Simulation summary

C₄H₄S₂ (P2₁) / rVV10 (remark: doubtful) / CBM effective mass: 4.35 m0
Ba₂CaMoO₆ (C2/m) / LAK (remark: doubtful) / CBM effective mass: 0.94 m0
SeO2 (P212121), at 3 GPa / r²SCAN+D3(BJ) / CBM effective mass: 0.75 m0
Sb₃ScSe₄Te₂, 2D slab, +1% in-plane uniaxial strain perpendicular to the shortest lattice vector / LDA / CBM effective mass: 0.18 m0
anatase TiO2 (I41/amd), +1.12% shear strain between [001] and [100] / r²SCAN / CBM effective mass: 0.63 m0; vs experiment: unstrained TiO2 (anatase, I41/amd): electron mass = 1 m_e (smallest effective mass, slightly oxygen-deficient)
GeS₇Sb₄ (P3̄m1), +0.75% equibiaxial strain in (0001) / rev-vdW-DF2 (remark: doubtful: the gap is so narrow that the bands may be inverted) / CBM effective mass: 0.20 m0
ordered GeSe₀.₅Te₀.₅, 2D slab, uniaxial Δa/a_0 = +3% at fixed transverse dimensions, with a the shortest lattice vector / LDA / CBM effective mass: 0.10 m0
As₂CsO₈Ta (C2/m), -1% equibiaxial strain in (010) / r²SCAN (remark: doubtful) / CBM effective mass: 1.01 m0
SnCl3Br (Pmn21), at 0.5 GPa / HSE06+D3 / CBM effective mass: 0.78 m0
rutile O₂Sn, (100) in-plane biaxial strain of +3%, no out-of-plane cell relaxation / AM05 (remark: doubtful: the gap is so narrow that the bands may be inverted) / CBM effective mass: 0.14 m0; vs experiment: unstrained O2Sn (P42/mnm): electron mass = 0.3 m_e (density-of-states)
ordered Sn₀.₂₅Si₀.₇₅O₂ (Immm), ε_[100] = -0.75%, uniaxial / r²SCAN / CBM effective mass: 0.37 m0
BeHg₂MgTe₄ (P3m1) / HSE06 / CBM effective mass: 0.09 m0
CsGaTe₂ (Ama2) / TASK / CBM effective mass: 1.11 m0
YAlGeO5 (Pbam) / PBEsol / CBM effective mass: 0.45 m0
Au₂CuO₄P (P1), in the Au₂CuAsO₄ lattice / PBEsol / CBM effective mass: 0.99 m0
C₂H₆Hg (P2₁/c), in the C₂H₆Zn lattice / rVV10 / CBM effective mass: 0.92 m0